{"formula": "amorphous In-Zn oxide (In:Zn = 2:1)", "case": "O atom (bonded to 2 In and 2 Zn at 1.96 to 2.27 Å), defect-free, quenched sample 5", "xc": "HSE06 on r²SCAN geometries", "remark": "such values missed their lab check; a learned potential made the glass", "¹⁷O quadrupolar coupling constant C_Q [MHz]": -1.92}
{"formula": "a Si dangling bond (backed by three C) with N in place of the Si near the interface of nitrided SiO2 on the polar faces of 4H-SiC", "case": "0.7 Å into the 4H-SiC from interface 1, the Si face, (0001), of 4H-SiC against nitrided SiO2", "xc": "HISS", "remark": "one site in one model; the same calculation in HSE06 missed its lab check", "+1/0 CTL referenced to the 4H-SiC VBM [eV]": 1.11, "0/-1 CTL referenced to the 4H-SiC VBM [eV]": 3.50}
{"formula": "perovskite SrZrO3 with 1 Ga for Zr and 1 Ta for Zr in 8 formula units", "case": "lowest arrangement found, stress-free, space group P-1, pseudocubic axes a ≤ b ≤ c", "xc": "LDA", "remark": "not checked against measurements", "lattice parameter along the a axis [Å]": 4.014, "b lattice parameter [Å]": 4.019, "length of lattice vector c [Å]": 4.025, "volume per f.u. [Å³]": 64.92, "average bond angle at anions shared by neighboring octahedra [deg]": 156.9, "maximum deviation of the cell angles from 90° [deg]": 0.3}
{"formula": "amorphous In-Ga-Zn-O (In:Ga:Zn = 2:3:1)", "case": "Zn atom (bonded to 4 O; 2.82 Å from the defect) at an O vacancy holding two H (charge 0; as two H on metals; the missing O was bonded to 1 In, 2 Ga and 1 Zn; nearest metals Ga at 2.0 Å, Ga at 2.2 Å, In at 2.3 Å, Zn at 2.8 Å and Ga at 3.4 Å)", "xc": "r²SCAN", "remark": "not checked against measurements; a learned potential made the glass; with the core hole its sign may differ", "Zn 1s BE shift (initial state only) vs. mean Zn BE of the defect-free film [eV]": 0.24, "defect-induced initial-state shift in the Zn 1s binding energy of the same atom [eV]": 0.22}
{"formula": "Br loss from SiBrN(CH3)2* to give SiN(CH3)2* and Br* on Si-terminated C49-TiSi2(021) (a axis shortest, b axis longest)", "xc": "r²SCAN+rVV10//rev-vdW-DF2", "remark": "not checked against measurements", "surface reaction energy ΔE, each adsorbate in its own cell [eV]": -0.60}
{"formula": "bare Re(0001)", "case": "ordered monolayer of the phosphonic acid C8H19O3P (R-PO(OH)2 → RPO3H* + ½ H2, R = octyl), 3.81 molecules per nm², 1 per cell", "xc": "r²SCAN+rVV10 on rev-vdW-DF2 geometries", "remark": "this kind of calculation missed its lab check; such changes were mostly too negative", "work function shift ΔΦ on coating [eV]": -2.49}
{"formula": "wurtzite AlN with Mg on 8.33% of the cation sites and Zr on 8.33% of the cation sites", "case": "(0001) film at -3% biaxial strain, one quasi-random Al40Mg4Zr4N48 cell, uniform polarization reversal through the layered hexagonal structure", "xc": "r²SCAN+rVV10", "remark": "this method missed its lab check; real films switch at far lower fields", "intrinsic E_c from the steepest slope of the path (forward) [MV/cm]": 44.0, "ideal coercive field from the steepest point of the switching energy profile, backward [MV/cm]": 43.6}
{"formula": "Q³ α-cristobalite SiO2(101) surface (4.9 SiOH nm⁻²)", "case": "band of the torsion of OH bonded to Si (mixed with the wag of NH2 bonded to N and Ru; one mode per cell) at the reacting site after the step O-Ru(EtCp)* + N2H4 → O-Ru(NHNH2)* + EtCpH (earlier: Ru(EtCp)(dmpd) binds at O-H and loses dmpd as Hdmpd; dmpd = 2,4-dimethylpentadienyl), computational cell 1.6 nm² in area", "xc": "r²SCAN+rVV10", "remark": "the product may have lower forms", "assigned motion's contribution to the vibrational band [%]": 51}
{"formula": "the reaction CHC* → CH* + C* on Al-terminated D023-ZrAl3(110)", "xc": "rev-vdW-DF2", "remark": "not checked against measurements", "surface reaction energy ΔE, each adsorbate in its own cell [eV]": -0.01}
{"formula": "amorphous oxide of Ga and Zn in the atomic ratio 1:2", "case": "O atom (of a hydroxyl; neighbours Ga at 1.88 Å (which has 4 O), Zn at 1.96 Å (4 O); H at 0.993 Å; 0.99 Å from the defect) at interstitial H (charge +1; as a hydroxyl; nearest metals Zn at 2.4 Å, Ga at 2.4 Å, Zn at 2.5 Å, Zn at 2.7 Å and Ga at 2.9 Å)", "xc": "LAK ΔSCF on r²SCAN geometries", "remark": "a learned potential made the glass; without the cell's charged background, about 0.2 eV higher per unit of positive charge", "O 1s XPS binding energy shift vs. the mean over O atoms in the defect-free film [eV]": 1.09}
{"formula": "amorphous In-Ga-Zn-O (In:Ga:Zn = 1:4:1)", "case": "O atom (bonded to 3 Ga; 2.77 Å from the defect) at an O vacancy holding one H (charge -1; as H on metal; the missing O was bonded to 1 In, 1 Ga and 1 Zn; nearest metals Ga at 1.7 Å, In at 2.0 Å, Zn at 2.2 Å, Ga at 3.2 Å and Ga at 3.7 Å)", "xc": "r²SCAN", "remark": "such values missed their lab check; a learned potential made the glass; metals trap two of the electrons, and in HSE06 such forms are almost never as stable as charge +1", "¹⁷O quadrupolar coupling constant C_Q [MHz]": 5.67, "asymmetry parameter of the nuclear quadrupole interaction": 0.22}
{"formula": "zincblende GaAs", "case": "defect pair of a N substitutional on As and a Se substitutional on As, charge +1, atom: Ga with 1 N at 2.03 Å, 2 As at 2.48 Å and 1 Se at 2.65 Å, 2.0 Å from the defect", "xc": "HSE06 ΔSCF on r²SCAN geometries", "remark": "such values missed their lab check, which had only other elements; one k-point can split like atoms by about 0.3 eV", "Ga 2p binding energy shift with respect to the pristine bulk [eV]": 0.89}